Zn₂TeS in Pmc2₁, orthorhombic / DFT-PBEsol / volume 23.3 Å3/atom
CsVOBrCl3 in P1 / DFT-PBEsol / volume 28.1 Å3/atom
LiBa₂AgAs₂ in P-6m2, hexagonal / DFT (LDA) / volume 25.8 Å3/atom
BaNb₂F₆ in P-31m, trigonal / DFT (LDA) (remark: doubtful: the gap is so narrow that the bands may be inverted) / directional harmonic mean hole mass ⟨1/mh*⟩⁻¹ 0.191 m₀
K2SrSnS4 in I-42m, -3% biaxial strain in the (001) plane / SevenNet-0+D3(BJ) (machine-learned potential) / strain energy 7.561 meV atom⁻¹ / mean in-plane stress (negative in compression) -1.648 GPa
Li2Ba2ZrS5 in C2/m, +1% biaxial strain in the (001) plane / DFT-r2SCAN / orientationally averaged electronic relative permittivity εr,∞ 5.339 / static refractive index n(0) averaged over directions 2.311
In₂PAs in I-42d, tetragonal / DFT-r2SCAN (remark: without LO-TO splitting) / maximum zone-center phonon frequency (no LO-TO splitting) 319 cm-1
AgZnInSe₃ in P1, triclinic / DFT-PBEsol / ω_max(Γ) of the simulation cell 226.8 cm-1
Na2ScO6I in R-3 / MS2 / volume 11.7 Å3/atom
η-AuSn₄ in Ccce, orthorhombic, +1.6% [001] uniaxial strain / HSE12s / minimum optical phonon frequency ω_min at the Γ point (imaginary modes negative) 30.73 cm-1
Rb₃YI₆ in R-3, rhombohedral / DFT-r2SCAN / volume 51.4 Å3/atom
InGa₂AlP₄ in Cm, monoclinic / DFT-r2SCAN (remark: without LO-TO splitting) / maximum zone-center phonon frequency (no LO-TO splitting) 433 cm-1
Ti₂AlN in P6₃/mmc, hexagonal / DFT-HSE06 (remark: doubtful: it includes the strain energy of another functional's geometry) / E_form -1.27 eV atom⁻¹
Ag₂CuTaTe₄ in P-42m, tetragonal / PET-OMAD-S (machine-learned potential) (remark: without LO-TO splitting) / maximum zone-center phonon frequency (no LO-TO splitting) 207 cm-1
CdZn₃Se₃Te in Pmm2, orthorhombic / DFT-r2SCAN / directional harmonic mean hole mass ⟨1/mh*⟩⁻¹ 0.270 m₀
D022 VAl₃ in I4/mmm, tetragonal, -1.6% [100] uniaxial strain / DFT-HSE06 (remark: without LO-TO splitting) / maximum zone-center phonon frequency (no LO-TO splitting) 408 cm-1
RbK₂InCl₄ in P2/m, monoclinic, (001) plane strained biaxially by +1.5%, remaining dimensions unchanged / DFT-HSE06 / calculated minimum direct band gap 4.442 eV
Cd₂Hg₂ZnSe₅ in Cm, monoclinic, lattice parameters set to Cd₂Hg₂ZnS₅ values / revPBE0 / calculated band gap Eg 1.80 eV
WMo₂ in Fmmm, orthorhombic / DFT-PBEsol / volume 15.5 Å3/atom
Sn₂S₂SeTe in P1, triclinic / rVV10 / volume 26.9 Å3/atom
ZrMn₂O₆ in P-31m, trigonal, at p = 7.5 GPa / DFT-HSE06 (remark: not the ground state) / minimum optical phonon frequency ω_min at the Γ point (imaginary modes negative) 213.6 cm-1
WMoAl2 in Pm, on the lattice of WMoNi2 / DFT-PBEsol (remark: doubtful) / ⟨vF⟩ 5.262 10⁵ m/s
CsBaBr₃ in R-3c, rhombohedral, lattice parameters set to CsPbBr₃ values / PET-OMAD-S (machine-learned potential) / ω_max(Γ) of the simulation cell 179.9 cm-1
BaSrHgP2 in Cmc21 / DFT-r2SCAN (remark: without LO-TO splitting) / maximum zone-center phonon frequency (no LO-TO splitting) 252 cm-1